We ran GGA-PBEsol on AgAu2Zn (P4/mmm) and found that its intrinsic resistivity at 300 K is 4.8 μΩ-cm.
We ran r²SCAN on LaSiZn (Imma) and found that its intrinsic resistivity at 300 K is 37.9 μΩ-cm.